DFT results

Crystal; Space group; Functional; Calculated band gap E_g [eV]
orthorhombic InGa2N3; Cmc2_1; HSEsol; 2.27